| Compound | Space group | System | Theory | Remark | DOS within ~0.4 eV of EF [states/eV per atom] |
|---|---|---|---|---|---|
| monoclinic SrPt3P | C2/m, No. 12 | neutral v_Sr defect, 30-atom cell | HSE | doubtful: the cells may differ in a second way, such as a distortion that only some of them made, so their differences needn't come from the stated change | 0.242 |
| TiSe2 | C2/m | Nb substituting for Ti, 1 in 12 | r2SCAN+D3(BJ) | - | 0.344 |